Simulation summary

Task: estimate the r2SCAN-L result for rhombohedral calcium lanthanum tantalum oxide Ca<sub>2</sub>LaTaO<sub>6</sub> (R-3).
Answer: electron effective mass 0.83 m0